First-principles data

amorphous InGaZnO4 (cooled at 270 K/ps), O atom (bonded to 2 In and 1 Ga; 2.82 Å from the defect) at an O vacancy holding one H (charge -1; as H on metal; the missing O was bonded to 2 In, 1 Ga and 1 Zn; nearest metals Ga at 1.8 Å, Zn at 1.9 Å, In at 2.3 Å, In at 3.5 Å and In at 3.6 Å) by r²SCAN (remark: such values missed their lab check; a learned potential made the glass; metals trap two of the electrons, and in HSE06 such forms are almost never as stable as charge +1; includes a lasting rearrangement of the glass) -> quadrupole coupling C_Q of ¹⁷O 5.62 MHz, field-gradient asymmetry η 0.48